DFT results

Within DFT-r2SCAN, monoclinic MoNi2Rh2 (C2/m) is found to have a net magnetization of 0.16 T and an electron spin polarisation at εF of -18 %.

Within DFT-r2SCAN, MgRuIrO6 (P-31c) is found to have a net magnetization of 0.13 T and an electron spin polarisation at εF of 86 %.

Within DFT-r2SCAN, trigonal Pt2ScO6 (P-31m) is found to have a net magnetization of 0.11 T and an electron spin polarisation at εF of -95 %.

Within DFT-r2SCAN, tetragonal FeNiPd (I4mm) is found to have a net magnetization of 1.27 T and an electron spin polarisation at εF of -57 %.

GdAgW2O8 (C2/m) was studied in DFT-r2SCAN, where its net magnetization equals 0.52 T.

tetragonal La8Ti (I4/mmm) was studied in DFT-r2SCAN, where its net magnetization equals 0.028 T and its electron spin polarisation at εF equals -15 %.

Within DFT-r2SCAN, tetragonal SrEuCl2F2 (P4mm) is found to have a net magnetization of 0.69 T.

monoclinic RbCuIrBr6 (C2) was studied in r2SCAN+rVV10, where its net magnetization equals 0.041 T.